BeCu [Pm-3m], in shear on (110) along [1-11], other stresses relaxed | DFT (r2SCAN) | true shear stress (at 17.5% shear strain) 4.86 GPa | true shear stress (at 19.2% shear strain) 5.17 GPa
F-terminated m-ZrO2(-111) (18.0 F nm⁻²), reaction Zr* + NMe3(g) → Zr(NMe3)* at a top Zr atom (originally bonded to 6 F; already out on the surface, 6.4 Å from its lattice site), in a rebuilt form of the surface, 1.33 nm² cell | r²SCAN+rVV10 (remark: not checked against measurements; the surface has many rebuilt forms, and lower ones may exist; the surface is metastable, as it has a lower form) | reaction energy of the ligand's uptake -1.85 eV
the reaction CH3CH2OH* → CH3CHOH* + H* on Ru(0001) precovered with 1.3 hfac per nm², 1.59 nm² cell, hfac: hexafluoroacetylacetonate | optB88-vdW//rev-vdW-DF2 (remark: the same calculation in rev-vdW-DF2 missed its lab check on clean surfaces' barriers; the clean surface's cell may differ in width) | energy of the transition state less that on the clean surface, both relative to the gas -0.32 eV
α-cristobalite SiO2(101) with a single-silanol surface concentration of 4.9 × 10¹⁴ cm⁻², reaction O-Ta(NtBu)(NMe2)2* + H2O → O-Ta(NtBu)(NMe2)(OH)* + HNMe2 (co-reactant's ligand exchange; following O-H* + Ta(NtBu)(NMe2)3 → O-Ta(NtBu)(NMe2)2* + HNMe2; the grafted Ta is bonded to one O of the surface), 1.63 nm² cell | rev-vdW-DF2//r²SCAN+rVV10 (remark: not checked against measurements) | adsorption energy before reaction (negative if bound) -0.61 eV | reaction energy (from the separated reactants to the separated products) -0.18 eV | reaction energy (from the separated reactants to the separated products, at the best site found) -0.40 eV | reaction energy (from the separated reactants to the adsorbed products, before desorption) -0.73 eV | desorption energy of the gaseous product 0.55 eV
Al2O3 film on the Ge(001) substrate, Al atom (bonded to 5 O at 1.79 to 1.98 Å; 3.4 Å from the defect's centre; 2.9 Å into the amorphous Al2O3 from the interface) at a Ge dangling bond (backed by three Ge) (charge +1; 0.3 Å into the Ge from the interface) in a stack | HSE06 ΔSCF (remark: atoms' shifts narrowly missed their lab check; one small model of the interface; includes a wider rearrangement of the stack; the frozen core made Al's shifts 12% off in test molecules) | core-level Al 2p binding-energy shift (relative to the same atom without the defect) 1.11 eV
ordered Mg0.5Zn0.5Se [P-4m2], Re dopant on a Zn site (Re_{Zn}), an ordered alloy | DD-RSH-CAM | zero phonon line (hole capture at charge 0) 1.49 eV | relaxation energy (hole capture at charge 0) 0.46 eV | mean phonon energy (hole capture at charge 0) 27 meV | lower bound on the Huang Rhys factor (hole capture at charge 0) 17.0 | classical barrier to nonradiative capture (hole capture at charge 0) 0.58 eV | emission peak if radiative (hole capture at charge 0) 1.03 eV
an O vacancy with added F near the interface of amorphous SiO2 on amorphous InGaZnO4 (model 2), 5.7 Å into the amorphous SiO2 from interface 2 | HISS (remark: one site in one model; a lower state of another sort isn't counted; not checked against measurements) | binding energy (positive if bound) relative to a free F atom (Fermi level at the VBM of amorphous InGaZnO4) 3.69 eV | binding energy (positive if bound) relative to a free F atom (Fermi level at mid-gap of amorphous InGaZnO4) 5.46 eV
layer of atomic N on the Si-terminated C49-TiSi2(021) surface, axes a < c < b, 9.8 N atoms/nm² | RPBE on rescaled rev-vdW-DF2 geometries (remark: the same calculation in rev-vdW-DF2 missed its lab check on pure metals; the real surface would probably be partly covered by its own adatoms; the layer reconstructs the surface, and other reconstructions may be lower; metastable, as a structure with one of the layer's atoms under the surface lies lower) | mean adsorption energy per N atom (N taken from gaseous NH3 minus 3/2 H2, negative if exothermic) 0.31 eV
hydrogen-passivated Si(110) surface with one H per outermost Si atom, F atom (bonded to Si of the surface; one of 3 alike) of reacted ClF3 (split into Cl (on Si) and 3 × F (on Si)), coverage 0.80 per nm² | r²SCAN+rVV10 (remark: other products may be lower) | bond length F-Si (to the surface) 1.58 Å | height above the adsorbate-free surface's top heavy atom 2.8 Å
β-Si3N4(0001) with 6.0 NH2 and 6.0 NH per nm², reaction Ga-N-H* + AlCl3 → Ga-N-AlCl2* + HCl (next cycle's ligand exchange; following N-H* + GaMe3 → N-GaMe2* + CH4 and then N-GaMe2* + NH3 → N-GaMe(NH2)* + CH4 and then N-GaMe(NH2)* + NH3 → N-Ga(NH2)2* + CH4; the grafted Ga is bonded to one N and one NH2 of the surface), 1.50 nm² cell | r²SCAN+rVV10 | zero-point correction to the adsorption energy before reaction 0.04 eV
copper (Cu) [Fm-3m], Co_Cu-O_i pair, 108-site supercell, 1.91 Å apart, sharing 4 host neighbours, O beside 5 Cu | RPBE on rescaled r²SCAN geometries (remark: not checked against measurements) | binding energy (positive if they attract) 0.235 eV
alpha-Al2O3 [R-3c], Au on Al's site, charge -1, spin 1/2, about C1 symmetry, nucleus: Al with 6 O at 1.84 to 2.01 Å, 2.86 Å from the atom with the most spin | hybrid DFT (HSE06) | quadrupole coupling eQVzz/h of ²⁷Al 1.82 MHz | field-gradient asymmetry η 0.83 | net spin on the atom (in its Voronoi cell) -0.002 electrons | net s spin on the atom (in its PAW sphere) -0.001 electrons | net p spin on the atom (in its PAW sphere) -0.001 electrons | net d spin on the atom (in its PAW sphere) -0.001 electrons
one Fe adatom on the H-saturated 4H-SiC(0001) surface, a single H on each topmost Si atom, including any reaction with the surface | HSE06+D3(BJ)//r²SCAN+rVV10 (remark: the same calculation in r2SCAN+rVV10 missed its lab check; it reacts with the surface, and a lower structure may well be missing) | binding energy against the free atom (positive if bound) 0.96 eV
layered hexagonal (held flat) AlN with Ca on 16.7% of the cation sites and Hf on 16.7% of the cation sites, clamped to the wurtzite phase's (0001) plane at -1% biaxial strain, one quasi-random Al32Ca8Hf8N48 cell | DFT (LDA) (remark: not checked against measurements) | lattice constant a 3.244 Å | lattice constant c 4.597 Å
indium gallium zinc oxide (InGaZnO4) [P2/m], W-Li pair (W_{In}–Li_{Zn}), Ga and Zn ordered in rows, charge +1, spin 1/2, on the In site with 6 O at a mean 2.19 Å, about C1 symmetry, nucleus: Ga with 5 O at 1.84 to 2.11 Å, 3.6 Å from the atom with the most spin | r²SCAN on HSE06 geometries (remark: sensitive to the k-mesh) | quadrupole coupling eQVzz/h of ⁶⁹Ga 23.7 MHz | net spin on the atom (in its Voronoi cell) 0.003 electrons
polar orthorhombic (Pca21) HfO2 with Y on 6.25% of the cation sites and compensating vacancies on 1.56% of the O sites, with the dopants filling adjacent cation planes in turn, normal to the polar phase's b axis, stress-free, Hf30Y2O63 cell, single domain, axis 1 the long one and 3 along the polarization as counted from fluorite | DFT-PBEsol (remark: not checked against measurements) | piezoelectric constant d33 -2.4 pm/V | piezoelectric constant d31 -2.4 pm/V | piezoelectric constant d32 -2.2 pm/V | piezoelectric constant d15 -2.8 pm/V | piezoelectric constant d24 7.4 pm/V | piezoelectric constant d33,f of a clamped film (along c) -3.90 pm/V
the transition state of the gas-phase insertion AlF3 + GeH2 → Al(GeH2F)F2, singlet path, step 2 of 2 | ωB97X-D3(BJ) | Al-F distance (bond that the reaction breaks) 2.53 Å | Al-F Mayer bond order (bond that the reaction breaks) 0.15 | Al-Ge distance (bond that the reaction forms) 2.39 Å | Al-Ge Mayer bond order (bond that the reaction forms) 0.93 | Ge-F distance (bond that the reaction forms) 1.82 Å | Ge-F Mayer bond order (bond that the reaction forms) 0.73
defect complex V_O + 2 H near the heterointerface of an amorphous Al2O3 film on amorphous SiO2, 1.7 Å into the amorphous SiO2 from interface 1 | hybrid DFT (HSE06) (remark: one site in one model) | net spin moment (charge state +2) 0.00 μB
gaseous CoCp(CO)(py), name: carbonyl(cyclopentadienyl)(pyridine)cobalt | binary-encounter-Bethe (BEB) theory on G0W0 levels//ωB97X-D3(BJ) (remark: not checked against measurements; a ground state's spin is unsure) | peak total electron-impact ionization cross section 33.3 Å² | electron energy at the peak of the ionization cross section 80 eV
the product complex of the gas-phase ligand exchange Nb(CH3)2F3 + Al(CH3)3 → Nb(CH3)3F2 + Al(CH3)2F, singlet | ωB97X-D3(BJ) | Al-F distance (bond that the reaction forms) 1.80 Å | Al-F Mayer bond order (bond that the reaction forms) 0.61
tetragonal rutile stannic oxide, Ir dopant on a Sn site (Ir_{Sn}), charge +2, spin 1/2, about D2h symmetry, nucleus: O with 1 Ir at 1.87 Å and 2 Sn at 2.24 Å, 1.87 Å from the atom with the most spin, mean of 2 alike | hybrid DFT (HSE06) | principal ¹⁷O hyperfine value (smallest in size) 2.36 MHz | principal ¹⁷O hyperfine value (middle in size) -22.8 MHz | principal ¹⁷O hyperfine value (largest in size) 45.0 MHz | core-polarization part of the isotropic ¹⁷O hyperfine coupling -6.25 MHz
4 layers of GaS stacked AbbA BccB CbbC BaaB (anion sites in capitals), sites lettered from the bottom, anions in capitals | rev-vdW-DF2 (remark: not checked against measurements) | mean electrostatic potential at layer 2's atoms minus layer 1's (from the bottom) -7.8 mV | mean electrostatic potential at layer 3's atoms minus layer 2's (from the bottom) 0.2 mV | mean electrostatic potential at layer 4's atoms minus layer 3's (from the bottom) -26.2 mV
SiBr2 adsorbate on a Mo/Si-terminated (110) slab of tetragonal MoSi2 | rev-vdW-DF2 (remark: this method missed its lab check on binding energies; some starts fell apart, so it may be short-lived) | harmonic free energy of adsorption at 10 Pa (200 °C) -1.73 eV | harmonic free energy of adsorption at 10 Pa (300 °C) -1.46 eV | harmonic free energy of adsorption at 10 Pa (400 °C) -1.20 eV
hafnium diboride (HfB2) [P6/mmm], Cr hopping between interstitial positions | DFT (r2SCAN) | magnetic moment of Cr (in the lowest state) 2.04 μB | relaxation volume (in the lowest state) 25.9 Å³ | shortest Cr-B distance (in the lowest state) 1.95 Å